First-principles data

Within mBEEF, TiPtAl5 [P4/mmm] is found to have a density of states within about 0.2 eV of the Fermi level of 0.446 states/eV per atom.
La6MnN2Zn [I4/mmm] was studied in DFT-PBEsol, where its density of states within about 0.2 eV of the Fermi level equals 0.975 states/eV per atom, its spin polarisation near the Fermi level equals -8.12 % and its largest spin moment on one atom equals 3.746 μB.